DFT results

Within r²SCAN+rVV10, the (10-11) facet of rhombohedral ErKTe2 (R-3m, no. 166) is found to have a surface formation energy of 0.6 J/m2.
orthorhombic Zn4Nd3Si4 (Immm, no. 71) was studied in r²SCAN (remark: 4f moments left out), where its net magnetization equals 0.0 μ_B/atom.
monoclinic V2Zn4O9 (P21, no. 4) was studied in HSE, where its net magnetization equals 0.0 μ_B/atom.
Tc2Lu Laves phase was studied in r²SCAN+rVV10, where its heat of formation equals -0.3 eV/atom.
The (0001) facet of rhombohedral Bi2GeTe4 (R-3m, no. 166) was studied in HSE06, as a correction to r²SCAN+rVV10, where its IP_HSE06 equals 4.85 eV and its E_vac − E_CBM (HSE06, most stable face) equals 4.09 eV.
orthorhombic Al5CoGd (Cmcm, no. 63) was studied in r²SCAN+rVV10, where its mass per unit volume equals 4.51 g/cm³, its formation energy with respect to competing phases equals 258 meV atom⁻¹, its atomisation energy per atom equals 4.20 eV/atom and its DOS at the Fermi level equals 0.48 per eV per atom.
Within r²SCAN+rVV10, the (2 1 1) facet of cubic Ru2TaSc (Fm-3m, no. 225) is found to have a surface formation energy of 3.1 J/m2.
Within r²SCAN, the (010) surface of CdIn4As4Se (Pmn21) is found to have a VBM depth below vacuum of 5.1 eV.
orthorhombic GdSeO3Cl (Pnma, no. 62) was studied in PBEsol, at the ground state's structure, where its estimated energy of the trivalent cerium 5d state below the bottom of the conduction band equals 0.32 eV.
The (001) surface of FeIn8(PF6)7F6 (P1) was studied in r²SCAN, where its surface formation energy equals 0.1 J/m2.
D022 NbAl3 (I4/mmm) was studied in r²SCAN, where its G-modulus equals 115 GPa and its E-modulus equals 269 GPa.
Within HSE, triclinic Sc6La17CaO36 (P1, no. 1) (remark: the magnetic order is undecided) is found to have a net magnetization of 0.0 μ_B/atom.
Within r²SCAN+rVV10, monoclinic AgSbTe (C2/m, no. 12) is found to have a G-modulus of 17 GPa and an E-modulus of 43 GPa.
Within r²SCAN, ThMn3Al2 (Cmmm) is found to have a net magnetization of 0.6 μ_B/atom.
monoclinic Ca2Ge3O8 (C2/m, no. 12) was studied in r²SCAN, where its G-modulus equals 64 GPa and its E-modulus equals 168 GPa.
ScNb2O6 (P42/mnm) was studied in HSE, where its calculated band-gap energy equals 0.0 eV.
Within r²SCAN, the (0001) facet of trigonal TiS2 (P-3m1, no. 164) is found to have a VBM depth below vacuum of 6.1 eV.
orthorhombic NiLa2S (Cmcm, no. 63) was studied in r²SCAN+rVV10, where its heat of formation equals -1.3 eV/atom.
Within a search for surface states (r²SCAN), GaAl2N3 (Cm) (face: (0 1 0)) is found to have a calculated energy range of the band gap covered by surface states of 0.68 eV, a calculated extension of filled surface states into the gap from the valence band edge of 0.13 eV and a calculated extent of unoccupied surface states into the band gap of 0.55 eV.
The boron interstitial in monoclinic InTe5 (Cm, no. 8) was studied in r²SCAN+rVV10, where its effective volume of one added boron atom equals 35.3 Å³ and its change in total magnetic moment of the cell on adding one B atom equals 0.00 μB.
Within r²SCAN, MgHf3N4 (C2/m) is found to have a net magnetization of 0.0 μ_B/atom.
Within HSE, triclinic MoSn15Bi16O56 (P-1, no. 2) is found to have a calculated band-gap energy of 2.1 eV.
Sr2AgGe2 (C2/m) was studied in r²SCAN, where its mass per unit volume equals 5.32 g/cm³, its formation energy with respect to competing phases equals 12 meV atom⁻¹, its atomisation energy per atom equals 3.43 eV/atom and its DOS at the Fermi level equals 0.41 per eV per atom.
Within r²SCAN, orthorhombic GaNi4Ge (Cmcm, no. 63) is found to have a V/N of 12 A^3/atom.